Computed values

## BaP2O4H4 (space group Ccce, orthorhombic), neutral Cu_i, 44-atom supercell
r2SCAN+D3(BJ) results
net spin moment of the cell: 1 μB
largest spin moment on one atom: 0.063 μB

## Li8N2Te (space group I41md), Bi substituting for Te, 1 in 4
HSE results
remark: doubtful
net spin moment of the cell: 1 μB

## La3NbO7 (space group C2221), Sr substituting for La (6-fold site), 16.7% Sr
LAK results
net spin moment of the cell: 1 μB
largest spin moment on one atom: 0.167 μB

## SnCd2O4 (space group Pbam, orthorhombic), Ru_Sn, on 1 of 4 sublattice sites
SCAN+rVV10 results
net spin moment of the cell: 2.026 μB
largest spin moment on one atom: 1.520 μB